Computed values

PBE+D4 run on rhombohedral Sb2SeTe2 [R3m], sheet, layer count 2 (remark: doubtful) finished: E_vac − E_VBM = 4.78 eV
LDA run on orthorhombic Te2W [Pmn21] finished: D(E) averaged from about 0.4 eV below to about 0.4 eV above EF = 0.300 states/eV per atom